Simulation summary

When Sr4Au4As3P (space group Imm2) is calculated with PBEsol, the polycrystalline shear wave velocity is 1.676 km s⁻¹ and the Debye characteristic temperature from elastic data is 190.6 K.